Calculated properties

We ran r2SCAN ΔSCF on r2SCAN+rVV10 geometries on a surface Zr atom (bonded to 6 O, and to Cl of the adsorbate; 1.1 Å below the adsorbate-free surface's top heavy atom) beside the adsorbed product of the step O-H* + HfCl4 → O-HfCl3* + HCl on hydroxylated (001) face of monoclinic-phase ZrO2 bearing 7.5 bridging OH groups per square nanometer (coverage 0.93 × 10¹⁴ cm⁻²) (remark: its lab check passed, but had no case like this; the product may have lower forms; less sure for a transition metal in a compound) and found that its XPS chemical shift of Zr 3d5/2 from the substrate component is -0.05 eV, its ΔBE_initial(Zr 3d5/2) vs. substrate peak is -0.18 eV and its ΔBE_final(Zr 3d5/2) vs. substrate peak is 0.13 eV.